DFT results

## Mg₃In₂O₆ (space group R3m, No. 160)
PBEsol+D3 results
computed smallest direct gap: 1.450 eV